Calculated properties

compound  system  method  remark  stable charge across the gap of Si0.75Ge0.25 [e]
O vacancy near the interface of SiO₂ on Si-strained Si₀.₇₅Ge₀.₂₅(001)  0.4 Å into the amorphous SiO2 from interface 1  HSE06  one site in one model; shallow levels aren't counted  0.00